Simulation summary

WMo2MnC2 (Pc) | r2SCAN | net magnetic moment: 0.0 μB/atom
MgW2CoP4 (P63/mmc) | r²SCAN+rVV10 | volume: 15 Å³/atom